Simulation summary

Compound  Symmetry  Case  Functional  Remark  Result  observed
Bi5SbSe2Te7  P1  substitutional I on the Se site (I_Se) (next to 6 Bi), 1 of 4 replaced  PET-MAD-S 1.6+D3(BJ) (machine-learned potential)  -  substitution energy 0.11 eV  -
Rb2TeBrCl3I2  Cm  -  PBEsol  -  atomic volume 35.2 Å3/atom  -
Cs2K2OsO4  C2/m  substitutional In on the Os site (In_Os), 1 of 4 replaced  r²SCAN+D3(BJ)-ATM  -  substitution energy 0.66 eV  -
ordered Hf1.5Zr0.5Ni2GaBi  C2  -  r2SCAN  -  directional harmonic mean hole mass ⟨1/m_h*⟩⁻¹ 0.517 m0  -
FeZn2  Cmcm  (010) surface, 13.9 Å film  r2SCAN  doubtful  electron work function 4.19 eV  -
cadmium germanium phosphide chalcopyrite  -  -  LDA  -  enthalpy of formation -0.07 eV per atom  formation enthalpy -97.2 kJ/mol
α-molybdenum diboride (11-20)  -  6.0 Å thick film  optB86b-vdW  -  DOS within ~0.2 eV of E_F 0.519 states/eV per atom  -
Zr3PtCu2Al3  P31m  neutral Zr vacancy, 27-atom cell, from the pure elements  LDA  doubtful: it includes the strain energy of another functional's geometry  energy of formation 3.94 eV  -
Si2S3  R-3  -  r²SCAN+rVV10  -  enthalpy of formation -0.33 eV per atom  -
TiV2WSi8  P2  neutral missing Si atom (Va_Si) (site 1 of 8), calculated in a cell of 36 atoms  HSE06  -  DOS within ~0.4 eV of E_F 0.286 states/eV per atom  -
SrPdTe (11-20)  P-6m2  4.6 Å thick film  HSE06  -  calculated direct band gap 1.927 eV  -
InGa2As2Sb  Imm2  (100) surface, 4.2 Å film  HLE17  -  conduction band minimum below the vacuum level 4.56 eV  -
Ti2Se (110)  C2/m  9.8 Å thick film  r2SCAN  -  electron work function 3.47 eV  -
RbMgAgTe2  -  (100) film, about 9 Å thick, with selenium in place of the outermost tellurium  HSE06  -  calculated bandgap 2.03 eV  -
Sr4PbS5  I4/mmm  (100) surface, 4.2 Å film  HSE06  -  calculated direct band gap 3.105 eV  -
CsNaTe (100)  P4/nmm  13.1 Å thick film  HISS  -  conduction band minimum below the vacuum level 1.70 eV  -
MgV4S8 (001)  F-43m  4.9 Å thick film  HLE16  -  electron work function 7.35 eV  -
A15 V3Ir  -  substitutional Sn on the Ir site (Sn_Ir), 1 of 8 replaced  HSE06  -  substitution energy 2.79 eV  -
SrGeN2  I-42d  (110) surface, 6.0 Å film  TASK  -  calculated bandgap 2.80 eV  -
Cs2SnCl2I2  I4/mmm  -  TM  doubtful: it includes the strain energy of another functional's geometry  enthalpy of formation -1.56 eV per atom  -
MgY3O  R-3m  -  LDA  -  DOS within ~0.4 eV of E_F 0.742 states/eV per atom  -
ScIrCoGa  F-43m  (110) surface, 6.4 Å film  r2SCAN  doubtful: the cells may be in different spin or electronic states, so their differences needn't come from the stated change  electron work function 4.09 eV  -
Sr3Bi2S4Te2  R-3m  substitutional Ba on the Sr site (Ba_Sr) (site 2 of 2), 1 of 9 replaced  HSE06+D3(BJ)  -  calculated maximum gap around the Fermi energy 1.521 eV; calculated energy gap between occupied and unoccupied states 1.521 eV  -
PdAuBi6 (11-20)  R-3  3.5 Å thick film  PET-OMAD-S (machine-learned potential)  -  surface energy σ 0.48 J/m^2  -